Computed values

ωB97M-V//ωB97X-D3(BJ) run on gaseous TaF5(AsH3), name: (arsine)pentafluorotantalum finished: ΔE for relaxation of the cation from the neutral geometry to a weakly bound fragment complex = -2.05 eV, negative-ion energy change on relaxing from the neutral's geometry = -0.77 eV